1:2 ordered perovskite barium magnesium tantalate by PBEsol (remark: doubtful) => hole conductivity effective mass (directional harmonic mean) 1.261 m_0
C6H10Br2HgN2S4 [P-1, triclinic], 3 GPa by rVV10 => hole conductivity effective mass (directional harmonic mean) 2.229 m_0
SbAs5S3Se6 [Cm, monoclinic], under uniaxial strain of +3% in the [100] direction by vdW-DF-cx => hole conductivity effective mass (directional harmonic mean) 0.365 m_0
hexagonal zinc telluride [P63mc, hexagonal], ε_biax = +1.5% in the (11-20) plane by AM05 => hole conductivity effective mass (directional harmonic mean) 0.207 m_0; vs observed: unstrained ZnTe (phase not stated): hole mass 0.6 m_e (weighted average)
Li8Se3SO16 [P2, monoclinic] by mBJ (remark: doubtful) => hole conductivity effective mass (directional harmonic mean) 8.683 m_0
AsOFCl2 [P21/c, monoclinic], 1 GPa by r²SCAN+D3(BJ) (remark: doubtful) => hole conductivity effective mass (directional harmonic mean) 5.273 m_0
WInO4 [P-3m1, trigonal] by r2SCAN (remark: doubtful) => hole conductivity effective mass (directional harmonic mean) 3.105 m_0
Fr3KBr4 [Cmmm, orthorhombic], under uniaxial strain of -1.5% in the [010] direction by r2SCAN (remark: doubtful) => hole conductivity effective mass (directional harmonic mean) 1.320 m_0
In2GaAlP4 [R3m, rhombohedral], ε_biax = -0.8% in the (0001) plane by PBEsol => hole conductivity effective mass (directional harmonic mean) 0.218 m_0, strain energy E_s 1.505 meV per atom, mean biaxial stress (tension positive) -1.283 GPa
strontium arsenide [R-3c, rhombohedral] by HISS (remark: doubtful) => hole conductivity effective mass (directional harmonic mean) 0.516 m_0
C3IN [P21/m, monoclinic], 3 GPa by LDA (remark: doubtful) => hole conductivity effective mass (directional harmonic mean) 3.105 m_0
C2H6Hg [P21/c] by rVV10 (remark: doubtful) => hole conductivity effective mass (directional harmonic mean) 2.495 m_0
Ca2Y3LuO8 [Cm, monoclinic] by PBEsol (remark: doubtful) => hole conductivity effective mass (directional harmonic mean) 1.396 m_0
BiInF6 [R-3] by LDA => hole conductivity effective mass (directional harmonic mean) 2.165 m_0, VRH shear modulus G 13.55 GPa, Young's modulus (Voigt–Reuss–Hill average) 37.99 GPa, second-order elastic constant C11 81.08 GPa, second-order elastic constant C12 56.24 GPa
LaYAl2O6 [Imm2] by PBEsol (remark: doubtful) => hole conductivity effective mass (directional harmonic mean) 1.021 m_0
chalcopyrite cadmium silicon arsenide, (100) in-plane biaxial strain of -2.25%, no out-of-plane cell relaxation by vdW-DF2 => hole conductivity effective mass (directional harmonic mean) 0.125 m_0
Pb2SnS3 [Amm2, orthorhombic], under uniaxial strain of -1% in the [001] direction by r²SCAN+rVV10 (remark: doubtful) => hole conductivity effective mass (directional harmonic mean) 0.242 m_0
Ge3Se2Te [P3m1] by rev-vdW-DF2 (remark: doubtful) => hole conductivity effective mass (directional harmonic mean) 0.236 m_0
K2ZrTiO6 [Cm, monoclinic] by PBEsol (remark: doubtful) => hole conductivity effective mass (directional harmonic mean) 4.171 m_0
AlHf2NbO8 [I-4m2] by PBEsol => hole conductivity effective mass (directional harmonic mean) 2.126 m_0
InGaS3 [P61, hexagonal], 4.5 GPa by r2SCAN (remark: doubtful: two programs disagree under PBEsol) => hole conductivity effective mass (directional harmonic mean) 1.723 m_0
wolframite-type scandium tantalate, under uniaxial strain of +1.2% in the [010] direction by r2SCAN (remark: doubtful) => hole conductivity effective mass (directional harmonic mean) 1.847 m_0
C5FeO5 [C2/c, monoclinic] by rVV10 (remark: doubtful) => hole conductivity effective mass (directional harmonic mean) 5.864 m_0
C4H5N3O2 [P1, triclinic], under uniaxial strain of +2% in the [010] direction by r²SCAN+D3(BJ) => hole conductivity effective mass (directional harmonic mean) 1.651 m_0, strain energy E_s 0.348 meV per atom, uniaxial stress (tension positive) 0.578 GPa